Si (Fd$\bar{3}$m), slip by 1/6[11$\bar{2}$] on the (111) plane, glide-set plane, 2% in-plane biaxial compression / r2SCAN (remark: not checked against measurements) / unstable stacking energy, atoms relaxed only perpendicular to the fault plane: 1985 mJ/m² / position of the unstable stacking fault as a fraction of the slip vector (normal relaxation only): 0.5 / τ$_{max}$ (relaxed only along the normal): 30.08 GPa / γ-surface energy at the full slip vector, atoms relaxed only perpendicular to the slip plane: 29.7 mJ/m²
amorphous Al2O3 with 7.2 OH per nm², inhibitor layer of (3-aminopropyl)triethoxysilane (bound by APTES + OH* → SiC9H22NO3* + H2O), 1.11 nm² cell, 0.9 molecules per nm² / r2SCAN+rVV10 (remark: another form of the layer is likelier; one patch of a glass that a learned potential made; some protons have moved; the slab has a lower form) / average nitrogen–aluminum distance for the bonds that attach the adsorbate to the surface: 2.24 Å / average Bader partial charge of the largest surface-bound fragment of a molecule: 0.00 e / shift in the slab cell's dipole moment on inhibitor coverage, relative to the uninhibited surface (positive end towards vacuum counted as positive): 0.51 e Å
interstitial H atom in the vicinity of the a-ZrO$_2$/a-SiO$_2$ interface, 0.8 Å from interface 1 in a-SiO$_2$, bonded to 1 O for q = +1 and to 1 Zr for q = -1, E$_F$ at the VBM of a-ZrO$_2$, relative to H$_2$ molecules / r2SCAN (remark: one site in one model; the H stays a proton, with its electrons on the stack's own atoms; not converged with the cell's size; not checked against measurements) / formation energy for a defect charge of 0: 1.36 eV
clean Cu(111), MoF6 adsorbed, in-plane cell area 0.88 nm² / rev-vdW-DF2//r2SCAN+rVV10 (remark: this method missed its lab check on desorption) / adsorption energy for molecular (undissociated) adsorption, negative if favorable: -0.82 eV
the gas-phase reaction AsH2(tBu) → AsH(tBu) + H / a collision-limit estimate on r2SCAN-D4//PBE0-D3(BJ) (remark: not checked against measurements) / upper-limit estimate of log10(k$_∞$ / s⁻¹) at T = 200 °C: -16.4 / upper-limit estimate of log10(k$_∞$ / s⁻¹) at T = 300 °C: -10.6 / upper-limit estimate of log10(k$_∞$ / s⁻¹) at T = 400 °C: -6.5
beta-Si3N4 (P63/m), Ta on Si's site, net spin 1 μB at charge -2 and 0 μB at charge -3 / DD-r2SCAN (remark: such values missed their lab check) / reorganisation energy λ for q = -2, starting at the q = -3 equilibrium geometry: 1.73 eV / reorganisation energy λ for q = -3, starting at the q = -2 equilibrium geometry: 1.44 eV
pseudomorphic Os on V(100), 1 monolayer / r2SCAN+rVV10 (remark: the slab's magnetism may be an artefact) / electronic work function (EWF): 4.36 eV / shortest interfacial bond length to substrate V: 2.46 Å / atoms-in-molecules (AIM) charge per atom of the first layer: -0.94 e / abs(m$_s$) per atom in the topmost layer, Hirshfeld partitioning: 0.00 μB / d-band center of the top layer relative to the Fermi level: -1.34 eV
polar o-phase ZrO$_2$ (Pca2_1) doped with Y on 6.25% of cation sites, with 1.56% of the O sites vacant for charge compensation and a further 3.12% vacant uncompensated, no applied stress, random alloy modelled by one Zr$_{30}$Y$_2$O$_{61}$ SQS, single-domain, axis convention: 1 the longest axis, 3 parallel to P on the fluorite-referenced branch / r2SCAN (remark: not checked against measurements) / piezoelectric strain constant d$_{33}$: -2.9 pm/V / piezoelectric strain constant d$_{31}$: -1.7 pm/V / piezoelectric strain constant d$_{32}$: -2.7 pm/V / piezoelectric strain constant d$_{15}$: -2.1 pm/V / piezoelectric strain constant d$_{24}$: 9.2 pm/V / d$_{33,f}$ with in-plane substrate clamping, along c: -4.29 pm/V
amorphous SiO$_2$ with an areal OH density of 4.1 groups/nm², reaction O-H* + O-SiH3* → (O)2SiH2* + H2 (later ligand exchange; following O-H* + SiH3(NiPr2) → O-SiH3* + HNiPr2; the grafted Si is bonded to one O of the surface), in-plane supercell area 1.45 nm² / r2SCAN+rVV10 (remark: one patch of a glass that a learned potential made) / ΔE$_{ZPE}$ of activation: -0.13 eV / zero-point energy correction to the reaction energy to the separated products: -0.20 eV
surface reaction SiCl$_3$_ads → SiCl$_2$_ads + Cl_ads on single-crystal Rh(111) / rev-vdW-DF2 (remark: this method missed its lab check) / activation energy from the adsorbed reactant: 0.10 eV
Ru(CH$_2$CHCHCH$_2$)* + O* → Ru(CH$_2$CHCCH$_2$)* + OH* on Ru(10$\bar{1}$5) / rev-vdW-DF2 / C-H separation at the saddle point for the dissociating bond: 1.39 Å / forming H-O bond distance at the TS: 1.29 Å / transition-state imaginary-mode wavenumber with immobile slab atoms, sign dropped: 1510 cm⁻¹ / net QTAIM charge on the adsorbate in the transition state: -0.96 e / ZPVE correction to the forward barrier height: -0.17 eV
dissociative electron attachment to gas-phase MoO$_2$(NH$_2$) yielding O⁻ and MoO(NH$_2$) / CCSD(T)//ωB97X-D3(BJ) (remark: not checked against measurements; some of this molecule's thresholds have a large triples correction) / thermochemical onset at 0 K: 5.29 eV
clean W(110), HfI4 adsorbed on a full inhibitor layer of butanethiol (bound by BuSH → C4H9* + S* + ½ H2; 2.7 per nm²), in-plane cell area 1.48 nm² / rev-vdW-DF2//r2SCAN+rVV10 (remark: not checked against measurements) / adsorption energy for molecular (undissociated) adsorption, negative if favorable: -0.63 eV
dissociation step *CH$_3$NH → *CH$_3$ + *NH on the (110) facet of RhAl terminated by both Al and Rh / rev-vdW-DF2 (remark: this method missed its lab check) / activation energy from the adsorbed reactant: 1.66 eV
GeCl$_4$ on a distorted clean cubic TaN(100) surface, associative (non-dissociative) adsorption at 0.65 nm⁻² / r2SCAN+rVV10 (remark: partly dissociated, with a bond stretched by over 18%; the thin slab distorts; the surface is metastable, as it has a lower form; at best metastable, as a reacted form is lower in r2SCAN+rVV10) / adsorption-induced deformation energy of the surface: 0.90 eV / deformation energy of the adsorbate: 5.92 eV / interaction energy of the deformed adsorbate and surface: -13.17 eV / nonlocal correlation contribution to the adsorption energy (dispersion): -0.67 eV / adsorption-induced change in zero-point energy: 0.00 eV / maximum harmonic frequency of the adsorbate: 273 cm⁻¹
amorphous In-Ga-Zn-O (In:Ga:Zn = 3:1:2), H atom (neighbours In at 1.82 Å (which has 5 O), In at 1.97 Å (4 O); nearest O at 2.63 and 2.90 Å) at an O vacancy holding two H (charge 0; as two H on metals; the missing O was bonded to 4 In; nearest metals In at 1.9 Å, In at 2.2 Å, In at 2.4 Å, In at 2.4 Å and Ga at 3.4 Å) / LAK on r2SCAN geometries (remark: such values missed their lab check, which had only other elements; a learned potential made the glass) / ²H C_Q: 0.069 MHz / EFG tensor asymmetry: 0.10
p-OSG (SiCOH) with 2 CH3 per 3 Si (cell composition Si$_{27}$C$_{18}$O$_{45}$H$_{54}$), reaction Si-O + NH3 → Si-NH2 + H-O of one molecule with one Si-O bond, lowest identified by screening such bonds / r2SCAN+rVV10 (remark: this method missed its lab check on reaction energies; the glass is a bond-switching model) / reaction energy relative to the gas-phase molecule and the pristine glass (negative = exothermic): 0.13 eV
ordered Hf$_{0.5}$Zr$_{0.5}$O$_2$ (Pc), Si substitutional on Hf, polar orthorhombic phase, Hf and Zr in alternate (001) planes, charge -1, spin 1/2, about C1 symmetry, nucleus: Hf with 7 O at 2.11 to 2.26 Å, 3.28 Å from the atom with the most spin / r2SCAN on HSE06 geometries (remark: the isotropic part lacks core polarization) / A$_{iso}$(¹⁷⁷Hf): 10.2 MHz / ¹⁷⁷Hf anisotropic hyperfine parameter b (A∥ = a + 2b): 0.76 MHz
gas-phase reaction In(OiPr)3 + H2O → In(OH)(OiPr)2 + iPrOH / PBE0-D3(BJ) (remark: not checked against measurements) / reaction enthalpy change, ΔH$_{rxn}$ (298 K): 6.6 kJ/mol / reaction entropy at 298 K and 1 bar: 49 J/(mol K)
Mg (I4/mmm), r²SCAN geometry / LAK (remark: in the main functional it relaxed into a higher symmetry; the lattice has imaginary phonons at 295 K in one or more functionals) / Fermi velocity averaged over the Fermi surface: 13.1 ×10⁵ m/s
NbSi2 (P6222), free-standing 0.66 nm thick (0001) film, 3 atomic layers, 300 K, current along [11-20] / RPBE on rescaled r2SCAN geometries (remark: not checked against measurements) / width-normalised Sharvin conductance G$_{Sh}$/W: 4.85 G₀/nm / G$_{ballistic}$/A: 0.566 ×10¹⁵ S/m² / ballistic conductance per area normalized to the bulk value: 1.60 / CRTA conductivity divided by the bulk value at identical τ: 1.32
O-vacancy defect in a-In-Ga-Zn-O of metal composition In:Ga:Zn = 1:1:2 (atomic), sample #3, 162 atoms / HSE06 + transition-state theory with r2SCAN prefactors (remark: a learned potential made the glass; not checked against measurements) / effective activation energy of defect diffusion, charge state +2, 100 to 400 °C: 1.54 eV / log D$_0$ (base 10, D$_0$ in cm²/s) from the Arrhenius relation D = D$_0$ exp(-E$_a$/kT), q = +2, 100 to 400 °C: 0.1
self-trapped holes (a peroxide at charge +2) in amorphous In-Ga-Zn oxide (In:Ga:Zn = 4:1:1), on atoms within a few Å of an O site at the top of the valence band, originally bonded to In at 2.05 Å, In at 2.11 Å, In at 2.15 Å, Fermi level at the conduction band minimum, against the perfect film / HISS (remark: a learned potential made the glass; not checked against measurements, and a related check on crystals missed; a single hole may be bound too weakly; one site in one model) / energy of formation for charge state +1: 1.84 eV
gaseous MoCl3(NMe2), name: trichloro(dimethylamido)molybdenum / ωB97X-D3(BJ) / shortest distance from the central molybdenum atom to a ligand chlorine atom: 2.263 Å / longest centre–ligand distance r$_{max}$(Mo–Cl): 2.269 Å / Mo–N interatomic distance: 1.860 Å / narrowest Cl–Mo–Cl angle: 103 ° / ∠(Cl–Mo–Cl)_max: 122 ° / narrowest Cl–Mo–N angle: 104 °